We ran vdW-DF3-opt2 on a (110)-oriented Zr2Pt2AlBi surface (I-42d, no. 122) (4.5 Å slab) (remark: doubtful: it includes the strain energy of another functional's geometry) and found that its surface energy γ is 1.67 J/m2.
We ran HSEsol on Co5Ir7 (Cmmm) (remark: doubtful: the cell isn't fully relaxed) and found that its D(E) averaged from about 0.4 eV below to about 0.4 eV above EF is 0.642 states/eV per atom, its spin polarization near EF is 2.23 % and its maximum local spin moment is 2.212 μB.
When selenium incorporated on the niobium sublattice (Se_Nb) in Ba3SrNb2O9 (P-3m1, no. 164) (1 out of 4) is calculated with DFT (PBEsol), the net magnetic moment of the simulation cell (spin only) is 1 μB and the maximum local spin moment is 0.161 μB.
When CdZn3S3Se (P1) is calculated with hybrid DFT (HSE06), the theoretical band-gap energy is 2.64 eV.
When FeCo3Ni8 (P-31m, no. 162) is calculated with PBEsol+SOC, the D(E) averaged from about 0.4 eV below to about 0.4 eV above EF is 1.169 states/eV per atom, the maximum local spin moment is 2.719 μB and the largest orbital moment magnitude on any atom is 0.071 μB.
We ran DFT (r2SCAN) on Li4Ta7Nb5O32 (P1, no. 1) (remark: doubtful) and found that its direction-averaged hole mass mh (harmonic mean) is 2.260 m₀.
When La2PdCuGe2 (P-6m2, no. 187) is calculated with DFT (PBEsol), the second-order elastic constant C33 is 99.81 GPa, the second-order elastic constant C44 is 38.92 GPa, the ν (Hill average) is 0.319, the polycrystalline longitudinal elastic wave velocity vl is 4.267 km/s, the polycrystalline transverse sound velocity is 2.201 km/s and the ΘD (elastic) is 262.4 K.
We ran hybrid DFT (HSE06) on phosphorus incorporated on the tellurium sublattice (P_Te) (site 1 of 5) in CdHg7S3Te5 (P1, no. 1) (1 out of 10) and found that its theoretical energy gap between occupied and unoccupied states is 0.000 eV.